{"formula": "m-HfO₂(1̄11)-supported Mg_5 cluster (bare support)", "case": "minimum-energy configuration found, non-reacted with the surface", "xc": "PBEsol", "remark": "the same calculation in r2SCAN+rVV10 missed its lab check; rests on an intact structure that is metastable against reacting with the surface; a cluster changed between flat and heaped in this method", "cluster binding energy per atom vs. separated adatoms on the surface (positive = bound) [eV]": 0.34, "adatom detachment energy (one atom, final state an isolated adatom) [eV]": 0.62}
{"formula": "β-Si3N4(0001) with 6.0 F and 6.0 NH per nm²", "case": "etch step (*N)2SiF2 + HF(g) + HF(g) → (*N)SiF3 + *NH + HF(g) (HF breaking the Si-N back bond, with a second HF as the proton's relay; once the site has reacted with 1 HF; the site also has a dative bond to *NH2), 1.50 nm² cell", "xc": "RPBE//r²SCAN+rVV10", "remark": "r2SCAN+rVV10 missed its lab check on barriers; a higher saddle may lie on the way; a lower path may exist", "E(TS) − E(adsorbed reactants) [eV]": 2.26, "transition-state energy minus the sum of the isolated reactant energies [eV]": 1.77}
{"formula": "the reaction O2* → 2 O* on Ir(111) precovered with 1.2 (Cp) per nm²", "case": "1.61 nm² cell", "xc": "RPBE//rev-vdW-DF2", "remark": "the clean surface's cell may differ in width", "coverage-induced shift of the transition-state energy from its clean-surface value, both relative to the gas phase [eV]": -0.03}
{"formula": "Zr atom inserted into amorphous Zr₄₁Si₁₁N₄₈", "case": "seeded in the largest open-volume sites and relaxed, site-averaged", "xc": "r2SCAN", "remark": "a learned potential made the glass", "net Bader charge on Zr in the relaxed resting position [e]": 1.90, "volume assigned to zirconium at rest by Bader partitioning of the charge density [Å³]": 13.6, "μ(Zr) at the equilibrium site [μB]": 0, "shortest interatomic distance from Zr after relaxation [Å]": 2.12}
{"formula": "hydroxylated α-cristobalite SiO₂(101) (single silanols, 4.9 OH/nm²)", "case": "band of the bend of OH bonded to Si (mixed with the Si-O stretch of OH bonded to Si; motion of the slab's own bonds; one mode per cell) at the reacting site before the step O-SiMe3* + SiH2Cl2 → O-SiH2Cl* + SiMe3Cl (earlier: SiMe3(NMe2) binds at O-H and loses NMe2 as HNMe2), simulation cell of 1.6 nm²", "xc": "r²SCAN+rVV10", "remark": "such values missed their lab check in r2SCAN+rVV10", "harmonic frequency [cm-1]": 980}
{"formula": "diamond cubic Si", "sg": "Fd-3m", "case": "Zn on Si's site next to interstitial Ni, in its lowest form at each charge", "xc": "DD-r²SCAN", "relaxation volume in charge state -1 with the Fermi level at the valence band maximum [Å³]": 7.1, "ΔV_rel (q = -1, E_F = E_C) [Å³]": 9.8, "lower bound over defect orientations of the formation energy change per unit tensile biaxial strain in the (001) plane, charge -1, Fermi level at VBM [meV/%]": -69, "maximum dE_f/dε over defect orientations for biaxial tensile strain in the (001) plane, q = -1, E_F at the VBM [meV/%]": -29, "dE_f/dε for uniaxial stress ∥ [110] (ε > 0 in tension, q = -1, E_F = E_VBM, min. over orientations) [meV/%]": -54, "maximum strain derivative of the defect formation energy over orientations, uniaxial tension along [110], charge state -1, Fermi level at the VBM [meV/%]": 26}
{"formula": "carbon", "sg": "Fd3̄m", "case": "substitutional Be dopant neighboring a C interstitial, ground-state structure at each charge state q", "xc": "HSEsol", "remark": "the spin is unsure", "lowest principal value of the defect elastic dipole, q = -2, Fermi energy at the valence-band maximum (expansion positive) [eV]": 8.0, "P_2 (principal elastic dipole components ordered P_1 ≤ P_2 ≤ P_3, positive = expansive), q = -2, E_F = E_VBM [eV]": 43.5, "largest principal value of the elastic dipole tensor in charge state -2 with the Fermi level at the VBM (positive for lattice expansion) [eV]": 68.1}
{"formula": "rutile germanium oxide", "sg": "P4₂/mnm", "case": "Zn-for-Ge substitution, charge +1, spin 3/2, about C2h symmetry, nucleus: O with 2 Ge at 1.93 to 1.95 Å and 1 Zn at 2.06 Å, with the most spin, mean of 2 alike", "xc": "r²SCAN on HSE06 geometries", "remark": "in a test radical the isotropic part was over 25% off the all-electron value", "a_iso(¹⁷O) [MHz]": -23.3, "¹⁷O anisotropic hfi parameter (A∥ − a)/2 [MHz]": -26.5}
{"formula": "symmetric Σ9 (221)[11̄0] tilt boundary with Co-for-Ni substitution in NiAl (CsCl prototype)", "case": "1.35 solutes per nm² of boundary", "xc": "r²SCAN + Landauer transport", "remark": "this method missed its lab check on pure metals' clean boundaries; a lower structure may exist; the solute hardly binds there; the solute's site lies off the boundary plane; what a magnetic solute adds depends strongly on the functional; the functionals differ on the solute's moment; may not be converged", "segregation-induced change in GB specific resistance [fΩ m²]": -0.010, "area-specific resistance [fΩ m²]": 1.11, "mean electron reflection probability [%]": 54.0, "area-normalized Landauer conductance [×10¹⁵ S/m²]": 0.4876}
{"formula": "gaseous Ru(tBu-dad)", "case": "name: (1,4-di-tert-butyl-1,4-diazabutadiene)ruthenium", "xc": "G0W0@ωB97X-D3(BJ)//ωB97X-D3(BJ)", "remark": "not checked against measurements; a ground state's spin is unsure", "binding energy of the occupied level numbered 1 from the HOMO, degenerate sets counted once [eV]": 5.4, "binding energy of the occupied level numbered 2 from the HOMO, degenerate sets counted once [eV]": 6.0, "binding energy of the occupied level numbered 3 from the HOMO, degenerate sets counted once [eV]": 6.3, "binding energy of the occupied level numbered 4 from the HOMO, degenerate sets counted once [eV]": 6.6, "binding energy of the occupied level numbered 5 from the HOMO, degenerate sets counted once [eV]": 7.0, "binding energy of the occupied level numbered 6 from the HOMO, degenerate sets counted once [eV]": 7.7}
{"formula": "hydroxylated anatase-phase TiO₂ (001), terminal OH site density 4.7 per nm²", "case": "reaction O-H* + Ta(NMe2)5 → O-Ta(NMe2)4* + HNMe2 (first ligand exchange), surface supercell of 1.28 nm²", "xc": "RPBE//r²SCAN+rVV10", "remark": "r2SCAN+rVV10 missed its lab check on barriers; no saddle was found; the barrier from the intact adsorbed state is unknown", "overall energy barrier including desorption (largest rise from any state to a later one) [eV]": 0.43}
{"formula": "a CuInP2S6-type monolayer of AgAlP2S6", "case": "in a form with no polar shift, on its own relaxed lattice", "xc": "LDA", "remark": "not checked against measurements; it has no polar well", "E_rel (reference: polar phase) [meV per 10-atom cell]": 0.0}
{"formula": "perovskite BaTiO₃ with 1 substitutional Ga_Ti and 1 interstitial H in 8 formula units", "case": "0 K clamped monodomain response, lowest-energy atomic arrangement found, zero-stress geometry in P1, axes a_pc ≤ b_pc ≤ c_pc", "xc": "PBEsol", "remark": "the same calculation in r2SCAN+rVV10 missed its lab check; the cell is polar, so this may be a frozen ferroelectric's response", "lowest principal static dielectric constant": 32.5, "intermediate principal value of the static permittivity tensor": 49.8, "largest principal static dielectric constant": 197}
{"formula": "monoclinic zirconium oxide", "case": "Zr interstitial, total spin moment of 0 μB in the 0 charge state and 1 μB in the -1 charge state, with a metastable structure in the 0 charge state", "xc": "DD-r²SCAN", "remark": "a lower electronic state was found; the carrier changes its orbital on the way; one vibration describes it poorly; from an extrapolated curve; such barriers missed their lab check, and real ones can be far lower", "classical e⁻ capture barrier (CCD curve crossing, q_initial = 0) [eV]": 0.07, "Marcus barrier height for electron trapping at the defect with charge 0 [eV]": 0.01}
{"formula": "CH₂CH* dissociation into CH₂* and CH* on Rh(100)", "xc": "RPBE//rev-vdW-DF2", "transition-state energy relative to the adsorbed reactant [eV]": 1.05}
{"formula": "ordered In₀.₅Al₀.₅P", "sg": "P4̄m2", "case": "Zn-for-Al substitution", "xc": "r2SCAN", "unpaired electron count at charge 0": 1, "unpaired electron count at charge -1": 0.0, "local magnetic moment on the Zn atom in charge state 0, within its PAW sphere [μB]": 0.02}